We ran r2SCAN+rVV10 on ZnGa<sub>2</sub>As<sub>2</sub> (P3m1) and found that its ΔE<sub>f</sub> is -0.2 eV atom⁻¹.
When CoNiSn (P6<sub>3</sub>/mmc) is calculated with DFT-r2SCAN, the ΔE<sub>f</sub> is 0.0 eV atom⁻¹.
We ran r2SCAN+U on LuVO<sub>3</sub> perovskite and found that its ΔE<sub>f</sub> is -3.3 eV atom⁻¹.
We ran r2SCAN+rVV10 on Y<sub>2</sub>Cu<sub>2</sub>MgS<sub>5</sub> (P2<sub>1</sub>/c) and found that its ΔE<sub>f</sub> is -1.6 eV atom⁻¹.
We ran DFT-r2SCAN on Mn<sub>2</sub>Fe<sub>5</sub>GaN<sub>8</sub> (I-4m2) and found that its ΔE<sub>f</sub> is -0.2 eV atom⁻¹.
When NiAlAsSe (P3m1) is calculated with r2SCAN+rVV10, the ΔE<sub>f</sub> is -0.5 eV atom⁻¹.
We ran r2SCAN+rVV10 on Mg<sub>3</sub>NTe<sub>2</sub> (P4/nmm) and found that its ΔE<sub>f</sub> is -0.9 eV atom⁻¹.
When RuCuZn2 (I4/mmm) is calculated with DFT-r2SCAN, the ΔE<sub>f</sub> is -0.1 eV atom⁻¹.
We ran DFT-r2SCAN on Ti<sub>6</sub>C (R-3) and found that its ΔE<sub>f</sub> is -0.3 eV atom⁻¹.
We ran DFT-r2SCAN on Sc2GaO4 (R3m) and found that its ΔE<sub>f</sub> is -3.1 eV atom⁻¹.
When In<sub>2</sub>Ge<sub>3</sub>Sb<sub>2</sub> (Pm) (spin-restricted) is calculated with r2SCAN+rVV10, the ΔE<sub>f</sub> is 0.0 eV atom⁻¹.
When AgSn2Bi3 (P4bm) is calculated with r2SCAN+rVV10, the ΔE<sub>f</sub> is 0.1 eV atom⁻¹.
We ran DFT-r2SCAN on ordered Cs<sub>0.9375</sub>Na<sub>0.0625</sub>Au (Fm-3m) and found that its ΔE<sub>f</sub> is -0.3 eV atom⁻¹.
We ran r2SCAN+rVV10 on Gd<sub>2</sub>PdAuSe<sub>5</sub> (P-1) and found that its ΔE<sub>f</sub> is -1.2 eV atom⁻¹.
We ran DFT-r2SCAN on BaYZrPdAu (Pmmn) and found that its ΔE<sub>f</sub> is -0.6 eV atom⁻¹.
We ran DFT-r2SCAN on Fe<sub>2</sub>Ni (I4/mmm) and found that its ΔE<sub>f</sub> is 0.0 eV atom⁻¹.
We ran DFT-r2SCAN on Ca<sub>4</sub>SnO<sub>5</sub> (P2<sub>1</sub>/m) and found that its ΔE<sub>f</sub> is -2.8 eV atom⁻¹.
We ran DFT-r2SCAN on K<sub>6</sub>MgSi<sub>8</sub> (Pa-3) and found that its ΔE<sub>f</sub> is -0.1 eV atom⁻¹.
When MnVSiO5 (Cc) is calculated with DFT-HSE06, the ΔE<sub>f</sub> is -2.5 eV atom⁻¹.
We ran DFT-r2SCAN on MnTi12Sc3C16 (Im-3m) and found that its ΔE<sub>f</sub> is -0.8 eV atom⁻¹.
When NbCuSiSb (Cmcm) is calculated with r2SCAN+rVV10, the ΔE<sub>f</sub> is -0.3 eV atom⁻¹.
We ran r2SCAN+U on MnFeO<sub>3</sub> (P-1) and found that its ΔE<sub>f</sub> is -1.8 eV atom⁻¹.
We ran r2SCAN+rVV10 on Fe<sub>2</sub>PdS<sub>4</sub> (Cmmm) and found that its ΔE<sub>f</sub> is -0.4 eV atom⁻¹.
When AlTaWO7 (P21/c) is calculated with r2SCAN+rVV10, the ΔE<sub>f</sub> is -2.9 eV atom⁻¹.